Relaxed structures from a DFT study of these cases:
- tetraisopropoxohafnium adsorbed on a full inhibitor layer of aniline (bound by aniline → C6H6N* + ½ H2; 2.7 per nm²) on bare W(110)
- the reaction [C6H5N]H* + Hf(OiPr)4 → [C6H5N]Hf(OiPr)3* + iPrOH (Hf(OiPr)4 = tetraisopropoxohafnium) at a full inhibitor layer of aniline (bound by aniline → C6H6N* + ½ H2; 2.7 per nm²) on bare W(110)
- the reaction Hf(OiPr)4 → C12H27HfO4* + H* (by C-H scission; Hf(OiPr)4 = tetraisopropoxohafnium) at a full inhibitor layer of aniline (bound by aniline → C6H6N* + ½ H2; 2.7 per nm²) on bare W(110)
- the reaction Hf(OiPr)4 → Hf(OiPr)3* + OiPr* (Hf(OiPr)4 = tetraisopropoxohafnium) at a full inhibitor layer of aniline (bound by aniline → C6H6N* + ½ H2; 2.7 per nm²) on bare W(110)
- tetraisopropoxohafnium adsorbed on a full inhibitor layer of aniline (bound by aniline → C6H6N* + ½ H2; 2.7 per nm²), less one molecule per cell, on bare W(110)
- the reaction Hf(OiPr)4 → Hf(OiPr)3* + OiPr* (Hf(OiPr)4 = tetraisopropoxohafnium) at a full inhibitor layer of aniline (bound by aniline → C6H6N* + ½ H2; 2.7 per nm²), less one molecule per cell, on bare W(110)

They can include metastable forms and reference structures, such as a clean host or a free molecule. Learned potentials proposed many of the starting structures, and made any amorphous part.

A slab (C36H52HfN4O4W84), relaxed in r2SCAN+rVV10 with the first 42 atoms held:
181
Lattice="12.9382 0 0 -5.9863 11.47 0 0 0 30" pbc="T T F"
W 3.862 0.273 6
W 11.586 0.819 6
W 6.373 1.365 6
W 1.159 1.912 6
W 8.883 2.458 6
W 3.669 3.004 6
W -1.545 3.55 6
W 6.179 4.096 6
W 0.965 4.643 6
W 8.69 5.189 6
W 3.476 5.735 6
W -1.738 6.281 6
W 5.986 6.827 6
W 0.772 7.374 6
W 8.497 7.92 6
W 3.283 8.466 6
W -1.931 9.012 6
W 5.793 9.558 6
W 0.579 10.104 6
W -4.635 10.651 6
W 3.09 11.197 6
W 0 0 8.235
W 7.724 0.546 8.235
W 2.51 1.092 8.235
W 10.235 1.639 8.235
W 5.021 2.185 8.235
W -0.193 2.731 8.235
W 7.531 3.277 8.235
W 2.317 3.823 8.235
W 10.042 4.37 8.235
W 4.828 4.916 8.235
W -0.386 5.462 8.235
W 7.338 6.008 8.235
W 2.124 6.554 8.235
W -3.09 7.101 8.235
W 4.635 7.647 8.235
W -0.579 8.193 8.235
W 7.145 8.739 8.235
W 1.931 9.285 8.235
W -3.283 9.832 8.235
W 4.441 10.378 8.235
W -0.772 10.924 8.235
W 3.872 0.271 10.444
W 0.759 7.401 10.434
W 3.288 8.452 10.444
W 0.59 10.106 10.434
W 3.114 11.17 10.418
W 11.59 0.841 10.46
W 6.351 1.363 10.462
W 1.153 1.915 10.527
W 8.889 2.466 10.48
W 3.638 3.011 10.479
W -1.551 3.554 10.454
W 6.201 4.079 10.46
W 0.963 4.646 10.495
W 8.696 5.187 10.481
W 3.46 5.743 10.484
W -1.754 6.29 10.481
W 5.997 6.819 10.462
W 8.492 7.92 10.493
W -1.934 9.02 10.486
W 5.809 9.555 10.517
W -4.628 10.653 10.505
W 7.847 0.531 12.578
W 10.256 1.715 12.605
W 5.034 2.156 12.646
W 4.846 4.867 12.629
W -0.388 5.516 12.561
W -0.598 8.244 12.63
W -3.281 9.8 12.64
W 4.406 10.416 12.579
W 2.632 1.065 12.699
W -0.179 2.769 12.685
W 7.514 3.284 12.713
W 9.988 4.37 12.682
W 7.303 5.994 12.667
W 2.072 6.565 12.654
W -3.043 7.108 12.722
W 4.624 7.629 12.71
W 7.098 8.735 12.704
W 1.924 9.243 12.675
W -0.689 10.93 12.706
W 12.787 0.015 12.825
W 2.28 3.899 12.855
N 6.308 2.169 14.35
N 2.679 5.558 14.405
N 1 3.122 14.459
N -2.949 5.705 14.466
C 6.65 0.773 14.557
C 4.05 5.986 14.575
C -5.108 10.385 14.602
C -3.751 11.046 14.578
C 8.064 0.481 14.739
C 1.004 1.72 14.688
C 2.473 10.537 14.673
C 2.282 1.037 14.815
C 5.004 4.92 14.818
C 5.804 7.705 14.822
C 0.086 9.842 14.783
C 6.416 5.285 14.879
H 9.112 5.48 14.928
C 6.831 6.653 14.9
C 4.394 7.369 14.867
C 1.511 9.474 14.858
C -0.357 11.23 14.852
C -0.233 1.071 15.015
H -0.808 7.219 15.02
H 7.869 9.35 14.952
H 3.495 10.338 15.022
H -2.972 10.498 15.12
C 6.666 11.132 15.064
H 6.033 2.659 15.2
H 0.601 3.673 15.215
H -0.603 9.133 15.24
H 8.701 1.19 15.258
H 11.857 1.675 15.32
H 7.091 4.565 15.334
H 2.141 5.498 15.27
H 6.047 8.637 15.319
H 4.64 4.054 15.364
C -1.914 5.436 15.395
H 7.743 6.895 15.437
H 3.687 8.011 15.376
H 4.764 0.03 15.451
H 2.99 1.447 15.532
H 1.776 8.627 15.483
H 5.828 10.628 15.528
C -0.815 6.283 15.561
H 10.08 3.648 16.109
C -2.001 4.303 16.225
H -3.365 8.43 16.178
H 7.857 2.744 16.419
C 0.172 6.004 16.512
H 0.983 6.712 16.654
C -1.023 4.029 17.164
H 3.946 6.073 17.247
C 0.081 4.876 17.313
C -3.481 8.396 17.276
H 7.43 9.153 17.301
H 5.973 1.524 17.445
H 5.585 3.26 17.352
H 4.791 8.497 17.435
H -4.272 10.417 17.398
C 7.698 2.835 17.504
O 9.038 7.092 17.61
H -1.408 7.918 17.639
H -1.753 9.659 17.594
C -4.53 9.404 17.716
C 6.243 2.518 17.813
H -1.113 3.15 17.793
H 8.444 0.847 17.905
O 7.992 4.16 17.861
C -2.132 8.684 17.915
H 9.683 2.114 17.962
H 0.841 4.662 18.055
C 8.645 1.877 18.208
C 3.788 6.072 18.328
H 2.761 6.385 18.538
C 4.612 8.45 18.512
Hf 7.886 5.923 18.634
H 3.923 5.054 18.697
O 6.09 6.581 18.736
H 3.601 8.813 18.713
H -4.611 9.391 18.808
H 6.076 2.546 18.893
C 4.778 7.017 18.993
H -2.232 8.694 19.004
H 5.324 9.107 19.012
H 8.522 1.957 19.291
H -1.792 5.795 19.767
H 10.528 4.149 19.967
H 4.621 6.988 20.081
O 8.556 5.844 20.44
C -2.118 5.055 20.504
H -1.273 4.816 21.153
C 9.645 5.597 21.301
H -2.611 7.637 21.338
H 9.324 4.838 22.029
C -2.94 6.873 22.046
H 9.131 7.252 22.586
H -2.134 6.695 22.761

A slab (C36H52HfN4O4W84), relaxed in r2SCAN+rVV10 with the first 42 atoms held:
181
Lattice="12.9382 0 0 -5.9863 11.47 0 0 0 30" pbc="T T F"
W 3.862 0.273 6
W 11.586 0.819 6
W 6.373 1.365 6
W 1.159 1.912 6
W 8.883 2.458 6
W 3.669 3.004 6
W -1.545 3.55 6
W 6.179 4.096 6
W 0.965 4.643 6
W 8.69 5.189 6
W 3.476 5.735 6
W -1.738 6.281 6
W 5.986 6.827 6
W 0.772 7.374 6
W 8.497 7.92 6
W 3.283 8.466 6
W -1.931 9.012 6
W 5.793 9.558 6
W 0.579 10.104 6
W -4.635 10.651 6
W 3.09 11.197 6
W 0 0 8.235
W 7.724 0.546 8.235
W 2.51 1.092 8.235
W 10.235 1.639 8.235
W 5.021 2.185 8.235
W -0.193 2.731 8.235
W 7.531 3.277 8.235
W 2.317 3.823 8.235
W 10.042 4.37 8.235
W 4.828 4.916 8.235
W -0.386 5.462 8.235
W 7.338 6.008 8.235
W 2.124 6.554 8.235
W -3.09 7.101 8.235
W 4.635 7.647 8.235
W -0.579 8.193 8.235
W 7.145 8.739 8.235
W 1.931 9.285 8.235
W -3.283 9.832 8.235
W 4.441 10.378 8.235
W -0.772 10.924 8.235
W 3.872 0.27 10.444
W 0.76 7.402 10.434
W 3.287 8.453 10.445
W 0.59 10.106 10.434
W 3.114 11.169 10.418
W 11.591 0.841 10.46
W 6.351 1.363 10.462
W 1.154 1.914 10.527
W 8.889 2.465 10.48
W 3.637 3.011 10.479
W -1.551 3.554 10.454
W 6.201 4.079 10.46
W 0.964 4.646 10.495
W 8.695 5.187 10.482
W 3.46 5.744 10.484
W -1.754 6.289 10.48
W 5.997 6.819 10.462
W 8.492 7.92 10.494
W -1.934 9.02 10.485
W 5.809 9.555 10.518
W -4.628 10.654 10.505
W 7.848 0.53 12.577
W 10.257 1.714 12.604
W 5.033 2.156 12.646
W 4.846 4.866 12.628
W -0.389 5.516 12.561
W -0.599 8.245 12.628
W -3.281 9.799 12.64
W 4.407 10.416 12.579
W 2.633 1.064 12.7
W -0.18 2.769 12.684
W 7.514 3.284 12.712
W 9.988 4.37 12.683
W 7.302 5.995 12.669
W 2.071 6.565 12.654
W -3.044 7.107 12.722
W 4.623 7.629 12.713
W 7.099 8.736 12.702
W 1.925 9.244 12.678
W -0.689 10.929 12.706
W 12.789 0.015 12.828
W 2.278 3.898 12.854
N 6.306 2.168 14.349
N 2.676 5.56 14.406
N 0.997 3.117 14.458
N -2.947 5.704 14.468
C 6.65 0.774 14.557
C 4.048 5.984 14.574
C -5.105 10.381 14.601
C -3.748 11.042 14.578
C 8.067 0.486 14.738
C 1.003 1.715 14.687
C 2.476 10.542 14.678
C 2.283 1.034 14.815
C 4.998 4.914 14.818
C 5.809 7.696 14.822
C 0.092 9.842 14.785
C 6.41 5.274 14.881
H 9.114 5.478 14.929
C 6.832 6.64 14.901
C 4.397 7.366 14.87
H 7.873 9.344 14.949
C 1.516 9.478 14.863
C -0.354 11.228 14.852
C -0.232 1.064 15.021
H -0.805 7.215 15.017
H 3.498 10.344 15.027
H -2.969 10.495 15.12
C 6.67 11.125 15.069
H 6.031 2.658 15.2
H 0.597 3.667 15.215
H -0.597 9.129 15.238
H 8.704 1.199 15.252
H 11.858 1.667 15.325
H 7.082 4.552 15.336
H 2.139 5.499 15.271
H 6.056 8.627 15.319
H 4.763 0.027 15.446
H 4.629 4.048 15.36
C -1.913 5.435 15.397
H 7.745 6.879 15.438
H 3.694 8.008 15.384
H 2.989 1.444 15.535
H 1.782 8.63 15.488
H 5.832 10.619 15.531
C -0.813 6.281 15.562
H 10.078 3.65 16.115
C -2.002 4.305 16.229
H -3.361 8.42 16.171
H 7.865 2.74 16.422
C 0.173 6.004 16.514
H 0.984 6.712 16.655
C -1.026 4.034 17.172
H 5.586 3.255 17.341
C 0.079 4.879 17.32
H 4.015 6.052 17.255
C -3.466 8.397 17.271
H 7.438 9.137 17.304
H 4.826 8.492 17.431
H -4.273 10.413 17.384
H 5.981 1.521 17.45
C 7.701 2.84 17.506
O 9.067 7.092 17.622
H -1.385 7.943 17.621
H -1.748 9.68 17.558
C -4.521 9.4 17.711
C 6.245 2.519 17.811
H -1.118 3.157 17.803
H 8.454 0.858 17.925
O 7.988 4.169 17.853
C -2.115 8.705 17.894
H 9.686 2.131 17.98
H 0.837 4.668 18.065
C 8.649 1.891 18.221
C 3.838 6.064 18.333
H 2.805 6.37 18.521
C 4.634 8.452 18.506
Hf 7.916 5.923 18.647
H 3.976 5.052 18.718
H 3.617 8.806 18.691
O 6.129 6.603 18.765
H -4.595 9.394 18.803
H 6.073 2.556 18.89
C 4.809 7.025 19.002
H -2.205 8.727 18.983
H 5.332 9.122 19.009
H 8.518 1.978 19.303
H -1.745 5.712 19.8
H 10.568 4.085 20.108
H 4.639 7.005 20.088
O 8.6 5.818 20.445
C -2.08 5.025 20.583
H -2.56 7.657 21.235
H -1.241 4.831 21.255
C 9.679 5.626 21.331
C -2.905 6.948 21.99
H 9.348 4.92 22.106
H -3.778 7.37 22.488
H -2.111 6.815 22.728

A slab (C36H52HfN4O4W84), relaxed in r2SCAN+rVV10 with the first 42 atoms held:
181
Lattice="12.9382 0 0 -5.9863 11.47 0 0 0 30" pbc="T T F"
W 3.862 0.273 6
W 11.586 0.819 6
W 6.373 1.365 6
W 1.159 1.912 6
W 8.883 2.458 6
W 3.669 3.004 6
W -1.545 3.55 6
W 6.179 4.096 6
W 0.965 4.643 6
W 8.69 5.189 6
W 3.476 5.735 6
W -1.738 6.281 6
W 5.986 6.827 6
W 0.772 7.374 6
W 8.497 7.92 6
W 3.283 8.466 6
W -1.931 9.012 6
W 5.793 9.558 6
W 0.579 10.104 6
W -4.635 10.651 6
W 3.09 11.197 6
W 0 0 8.235
W 7.724 0.546 8.235
W 2.51 1.092 8.235
W 10.235 1.639 8.235
W 5.021 2.185 8.235
W -0.193 2.731 8.235
W 7.531 3.277 8.235
W 2.317 3.823 8.235
W 10.042 4.37 8.235
W 4.828 4.916 8.235
W -0.386 5.462 8.235
W 7.338 6.008 8.235
W 2.124 6.554 8.235
W -3.09 7.101 8.235
W 4.635 7.647 8.235
W -0.579 8.193 8.235
W 7.145 8.739 8.235
W 1.931 9.285 8.235
W -3.283 9.832 8.235
W 4.441 10.378 8.235
W -0.772 10.924 8.235
W 11.595 0.84 10.45
W -1.536 3.551 10.445
W 0.755 7.396 10.419
W 3.275 8.456 10.434
W 0.585 10.116 10.431
W 3.099 11.184 10.437
W 3.882 0.284 10.45
W 6.376 1.381 10.506
W 1.166 1.917 10.525
W 8.89 2.454 10.491
W 3.673 3.009 10.533
W 6.199 4.067 10.465
W 0.977 4.64 10.488
W 8.692 5.166 10.479
W 3.468 5.735 10.492
W -1.752 6.28 10.45
W 5.992 6.82 10.47
W 8.49 7.927 10.469
W -1.942 9.02 10.456
W 5.798 9.562 10.51
W -4.639 10.65 10.501
W 10.281 1.693 12.56
W -0.387 5.503 12.555
W 7.272 6.035 12.59
W 2.057 6.556 12.639
W -3.067 7.137 12.643
W -0.627 8.184 12.59
W 1.902 9.258 12.637
W -3.311 9.781 12.608
W 4.389 10.44 12.586
W 7.801 0.536 12.705
W 2.596 1.041 12.679
W -0.127 2.758 12.693
W 10.056 4.406 12.661
W 4.897 4.857 12.711
W 4.543 7.691 12.665
W -0.748 10.893 12.661
W 5.098 2.152 12.778
W 7.057 8.701 12.778
W 6.782 11.453 12.828
W 7.654 3.254 12.882
W 2.321 3.914 12.861
N 2.627 5.626 14.423
N 9.863 5.792 14.397
N 1.105 3.138 14.472
C 0.005 9.448 14.549
C 6.37 5.657 14.65
C 3.97 6.131 14.577
C -3.858 11.011 14.561
C 6.189 0.44 14.725
C 1.055 1.744 14.679
C 6.714 7.097 14.702
C -5.231 10.409 14.654
C 2.242 10.462 14.714
C 7.64 0.33 14.837
C 2.278 0.99 14.788
C 5.005 5.153 14.843
H 8.936 5.73 14.808
C 4.23 7.528 14.847
C 5.581 8.017 14.801
H -0.612 8.578 14.849
C 1.441 9.262 14.783
C -0.629 10.735 14.829
O 7.786 3.309 14.867
H -0.698 4.803 14.867
C -0.227 1.168 14.955
N 5.517 1.69 15.004
H 7.719 9.392 15.048
H 6.239 2.428 15.09
H 7.097 5.024 15.122
H -3.115 10.387 15.065
H 3.269 10.4 15.089
C 6.581 11.235 15.062
H 11.912 1.825 15.258
H 0.752 3.683 15.255
H 2.049 5.67 15.258
H 3.467 8.144 15.298
H 5.734 8.956 15.314
H 3.053 1.404 15.426
H 9.938 1.806 15.364
C -2.182 6.227 15.403
H 7.556 7.306 15.364
H 1.729 8.432 15.42
H -1.571 10.783 15.366
H 8.152 1.026 15.469
H 10.435 3.498 15.505
H 4.804 4.345 15.539
C -0.925 5.636 15.544
H 5.704 10.819 15.541
C 9.86 2.705 15.987
C 8.407 3.103 16.128
H -3.507 7.73 16.178
C -2.549 7.236 16.303
H 7.879 2.275 16.618
C -0.085 5.998 16.591
H 0.851 5.474 16.747
H 8.763 5.177 16.77
H 10.299 2.491 16.965
Hf 4.963 1.28 17.065
C 8.224 4.282 17.081
H 2.922 4.963 17.062
H 1.167 1.015 17.214
H 7.166 4.525 17.194
C -1.69 7.623 17.321
H 2.989 11.313 17.312
C -0.457 6.996 17.482
H 1.021 9.673 17.523
H -3.898 10.191 17.546
O 3.598 0.074 17.668
O 4.546 3.034 17.668
O 6.579 0.791 17.968
H 5.181 4.937 17.991
H -1.986 8.423 17.989
H 8.612 3.993 18.062
C 3.055 4.83 18.136
C 1.319 0.61 18.213
C -3.581 11.018 18.201
H 0.202 7.276 18.293
C 8.839 0.106 18.364
C 4.43 4.241 18.388
H 9.154 1.14 18.51
H 2.277 4.158 18.507
H 0.372 0.189 18.559
H 2.947 5.801 18.627
C 0.926 9.968 18.573
C 1.394 11.401 18.752
H 1.607 1.423 18.886
H -0.122 9.873 18.862
H 3.491 10.931 18.973
H 1.521 9.285 19.183
H -2.521 9.735 19.592
C -3.316 10.481 19.599
H 7.254 0.226 19.803
C 4.708 3.986 19.858
H 5.698 3.546 19.986
H -4.215 10.022 20.014
H 3.965 3.295 20.265
H -3.008 11.299 20.255
H 4.665 4.917 20.427

A slab (C36H52HfN4O4W84), relaxed in r2SCAN+rVV10 with the first 42 atoms held:
181
Lattice="12.9382 0 0 -5.9863 11.47 0 0 0 30" pbc="T T F"
W 3.862 0.273 6
W 11.586 0.819 6
W 6.373 1.365 6
W 1.159 1.912 6
W 8.883 2.458 6
W 3.669 3.004 6
W -1.545 3.55 6
W 6.179 4.096 6
W 0.965 4.643 6
W 8.69 5.189 6
W 3.476 5.735 6
W -1.738 6.281 6
W 5.986 6.827 6
W 0.772 7.374 6
W 8.497 7.92 6
W 3.283 8.466 6
W -1.931 9.012 6
W 5.793 9.558 6
W 0.579 10.104 6
W -4.635 10.651 6
W 3.09 11.197 6
W 0 0 8.235
W 7.724 0.546 8.235
W 2.51 1.092 8.235
W 10.235 1.639 8.235
W 5.021 2.185 8.235
W -0.193 2.731 8.235
W 7.531 3.277 8.235
W 2.317 3.823 8.235
W 10.042 4.37 8.235
W 4.828 4.916 8.235
W -0.386 5.462 8.235
W 7.338 6.008 8.235
W 2.124 6.554 8.235
W -3.09 7.101 8.235
W 4.635 7.647 8.235
W -0.579 8.193 8.235
W 7.145 8.739 8.235
W 1.931 9.285 8.235
W -3.283 9.832 8.235
W 4.441 10.378 8.235
W -0.772 10.924 8.235
W 0.756 7.399 10.421
W 3.273 8.46 10.437
W 0.585 10.117 10.428
W 3.1 11.185 10.441
W 3.871 0.289 10.452
W 11.595 0.839 10.451
W 6.381 1.382 10.502
W 1.161 1.918 10.526
W 8.891 2.455 10.496
W 3.671 3.011 10.524
W -1.531 3.548 10.452
W 6.2 4.066 10.465
W 0.978 4.641 10.489
W 8.693 5.159 10.484
W 3.469 5.743 10.49
W -1.751 6.274 10.451
W 5.993 6.821 10.469
W 8.491 7.924 10.468
W -1.943 9.017 10.452
W 5.797 9.56 10.508
W -4.642 10.647 10.497
W 10.283 1.694 12.563
W -0.378 5.497 12.559
W 7.278 6.031 12.591
W 2.054 6.567 12.644
W -3.066 7.125 12.643
W -0.626 8.173 12.581
W -3.305 9.767 12.601
W 4.389 10.445 12.587
W -0.762 10.889 12.642
W 7.791 0.546 12.715
W 2.56 1.028 12.663
W -0.111 2.753 12.715
W 10.069 4.396 12.672
W 4.901 4.857 12.71
W 4.542 7.694 12.664
W 1.893 9.274 12.656
W 5.105 2.155 12.756
W 2.345 3.924 12.835
W 7.057 8.7 12.773
W 6.781 11.442 12.825
W 7.659 3.252 12.941
H 3.314 1.421 14.431
N 2.66 5.62 14.403
N 9.883 5.781 14.407
N 1.209 3.128 14.463
C 0.012 9.457 14.502
C -3.834 10.987 14.52
C 3.999 6.137 14.563
C 6.103 0.455 14.745
C 1.194 1.733 14.697
C 6.4 5.677 14.658
C 6.729 7.121 14.695
C -5.206 10.412 14.672
C 2.2 10.527 14.74
C 5.039 5.168 14.842
H 8.959 5.708 14.821
C 4.241 7.536 14.844
C 5.589 8.033 14.797
H -0.589 8.57 14.794
C 1.441 9.3 14.792
C -0.674 10.724 14.791
C 7.552 0.373 14.853
C 2.39 0.935 14.931
C -0.124 1.194 14.92
O 7.8 3.311 14.89
H -0.642 4.841 14.943
H -3.091 10.258 14.883
N 5.398 1.683 14.959
H 7.73 9.408 15.091
H 3.219 10.498 15.136
C 6.626 11.265 15.05
H 6.082 2.399 15.219
H 7.127 5.06 15.15
H -0.89 1.879 15.259
H 0.919 3.677 15.271
H 2.119 5.564 15.262
H 7.573 7.34 15.35
H 3.473 8.142 15.298
H 5.735 8.977 15.303
H 9.908 1.772 15.395
C -2.166 6.264 15.398
H -1.567 10.702 15.414
H 8.052 1.09 15.467
H 1.726 8.498 15.464
H 4.83 4.373 15.552
C -0.895 5.708 15.564
H 5.75 10.881 15.554
H 10.451 3.435 15.666
C 9.824 2.635 16.068
H -3.522 7.774 16.104
C 8.382 3.092 16.174
C -2.548 7.315 16.244
C -0.046 6.176 16.564
H 7.789 2.302 16.658
H 0.914 5.7 16.729
Hf 4.004 1.475 16.755
H 8.829 5.156 16.775
H 10.202 2.347 17.054
O 3.37 3.246 17.117
C 8.243 4.295 17.1
H 7.198 4.59 17.203
C -1.684 7.801 17.213
H 2.911 5.214 17.28
H 0.507 0.75 17.421
C -0.426 7.228 17.385
H -4.205 10.069 17.54
H 0.374 10.202 17.474
H 1.851 11.159 17.604
O 3.04 0.177 17.815
O 5.657 1.263 17.775
H -1.99 8.64 17.827
C 3.139 4.364 17.943
H 5.212 4.94 18.047
H 8.606 4.01 18.09
H 0.247 7.598 18.149
C 0.999 10.77 18.167
H 1.078 3.788 18.256
C -4.024 10.874 18.273
C 0.712 0.264 18.375
H 6.794 11.131 18.65
C 4.392 4.707 18.728
C 6.197 0.444 18.788
C 1.947 4.09 18.844
H 1.372 10.093 18.94
H 0.855 1.034 19.136
H 7.899 1.713 19.143
H 4.689 3.859 19.349
H 5.362 0.021 19.369
H 1.682 4.976 19.424
H 4.22 5.573 19.371
H 2.189 3.279 19.536
H -2.752 9.672 19.554
C -3.671 10.254 19.617
C 7.063 1.291 19.707
H -4.473 9.6 19.967
H 6.485 2.113 20.13
H -3.52 11.045 20.356
H 7.467 0.692 20.526

A slab (C36H52HfN4O4W84), relaxed in r2SCAN+rVV10 with the first 42 atoms held:
181
Lattice="12.9382 0 0 -5.9863 11.47 0 0 0 30" pbc="T T F"
W 3.862 0.273 6
W 11.586 0.819 6
W 6.373 1.365 6
W 1.159 1.912 6
W 8.883 2.458 6
W 3.669 3.004 6
W -1.545 3.55 6
W 6.179 4.096 6
W 0.965 4.643 6
W 8.69 5.189 6
W 3.476 5.735 6
W -1.738 6.281 6
W 5.986 6.827 6
W 0.772 7.374 6
W 8.497 7.92 6
W 3.283 8.466 6
W -1.931 9.012 6
W 5.793 9.558 6
W 0.579 10.104 6
W -4.635 10.651 6
W 3.09 11.197 6
W 0 0 8.235
W 7.724 0.546 8.235
W 2.51 1.092 8.235
W 10.235 1.639 8.235
W 5.021 2.185 8.235
W -0.193 2.731 8.235
W 7.531 3.277 8.235
W 2.317 3.823 8.235
W 10.042 4.37 8.235
W 4.828 4.916 8.235
W -0.386 5.462 8.235
W 7.338 6.008 8.235
W 2.124 6.554 8.235
W -3.09 7.101 8.235
W 4.635 7.647 8.235
W -0.579 8.193 8.235
W 7.145 8.739 8.235
W 1.931 9.285 8.235
W -3.283 9.832 8.235
W 4.441 10.378 8.235
W -0.772 10.924 8.235
W 3.869 0.271 10.442
W 0.76 7.401 10.427
W 3.288 8.453 10.433
W 0.593 10.105 10.432
W 3.123 11.187 10.437
W 11.597 0.839 10.466
W 6.353 1.356 10.457
W 1.151 1.915 10.531
W 8.898 2.478 10.501
W 3.64 3.012 10.479
W -1.56 3.554 10.474
W 6.201 4.076 10.464
W 0.966 4.644 10.485
W 8.69 5.195 10.492
W 3.464 5.742 10.481
W -1.764 6.277 10.478
W 5.993 6.818 10.46
W 8.484 7.918 10.481
W -1.927 9.023 10.469
W 5.804 9.558 10.514
W -4.63 10.653 10.496
W -0.385 5.513 12.543
W 7.838 0.526 12.625
W 4.852 4.859 12.644
W 2.077 6.563 12.63
W -0.597 8.233 12.632
W 1.938 9.242 12.637
W -3.292 9.8 12.625
W 4.414 10.421 12.596
W 2.635 1.049 12.713
W 10.254 1.698 12.65
W 5.022 2.158 12.657
W -0.152 2.775 12.67
W 7.501 3.226 12.652
W 7.267 6.029 12.697
W -3.039 7.16 12.67
W 4.618 7.635 12.706
W 7.094 8.734 12.688
W -0.694 10.92 12.686
W 12.814 0.022 12.838
W 2.274 3.894 12.858
W 10.056 4.358 12.895
H 8.308 4.623 13.654
N 6.202 2.048 14.385
N 2.592 5.575 14.4
N 1.059 3.025 14.457
N -2.882 6.009 14.473
C 6.524 0.635 14.551
C 3.959 5.997 14.578
C -5.033 10.294 14.612
C -3.673 10.951 14.59
C 1.105 1.611 14.657
H 10.301 1.99 14.685
C -0.003 9.695 14.68
C 2.371 10.418 14.721
C 7.933 0.345 14.775
C 2.381 0.943 14.836
C 10.193 3.121 14.792
C 4.885 4.919 14.843
C 5.747 7.684 14.824
C 1.423 9.345 14.82
C -0.472 11.08 14.825
H -0.405 5.072 14.902
C 6.278 5.263 14.916
C 6.754 6.608 14.918
C 4.333 7.372 14.875
H 7.936 9.251 14.943
C -0.128 0.971 15.029
H 9.184 5.869 14.973
H -0.689 8.943 15.085
H 3.385 10.234 15.095
H -2.904 10.38 15.118
C 6.759 11.043 15.09
H -1.769 3.399 15.213
H 2.024 5.621 15.24
H 6.057 2.556 15.257
H 0.749 3.539 15.281
H 4.509 4.036 15.348
H 6.952 4.51 15.302
H 6.008 8.617 15.307
H 8.515 1.024 15.366
H 12 1.581 15.397
H 3.634 8.036 15.366
H 1.659 8.466 15.409
C -1.966 6.427 15.462
H 7.64 6.821 15.51
H 5.906 10.547 15.537
H -1.32 11.323 15.455
H 3.081 1.345 15.563
H 8.229 2.798 15.617
C -0.688 5.879 15.589
C 9.197 3.166 15.974
H -3.354 7.837 16.292
C -2.37 7.392 16.396
O 8.979 4.471 16.495
C 0.142 6.258 16.644
H 9.918 1.266 16.804
H 1.1 5.771 16.797
H 4.76 2.432 16.887
C 9.697 2.288 17.124
H 7.382 8.635 17.065
C -1.525 7.796 17.418
H 10.613 2.727 17.53
C -0.263 7.224 17.556
H 5.223 7.483 17.562
H 4.032 4.724 17.668
H 5.902 1.488 17.863
C 5.027 2.14 17.907
H 8.959 2.228 17.932
Hf 8.091 5.048 18.15
O 7.725 6.931 18.117
C 7.183 8.226 18.068
H -1.852 8.56 18.114
H 5.229 9.153 18.159
H 4.19 1.572 18.32
O 6.493 3.994 18.298
C 5.68 8.164 18.281
H 0.39 7.516 18.369
C 5.311 3.374 18.747
C 4.163 4.371 18.695
H -3.986 9.121 18.918
H 3.232 3.911 19.032
H 7.506 10.139 19.019
H -1.159 4.867 19.059
C 7.875 9.114 19.088
H 4.374 5.234 19.329
H 5.463 7.808 19.291
O 9.209 4.656 19.661
H 5.469 3.061 19.789
H -1.463 3.275 19.782
C -1.382 4.343 19.993
H -2.367 6.922 20.026
H 7.689 8.741 20.098
C 10.256 4.869 20.579
H -0.552 4.498 20.685
C -2.596 6.346 20.926
H 9.392 6.7 21.328
H 10.017 4.301 21.489
H -1.814 6.53 21.665
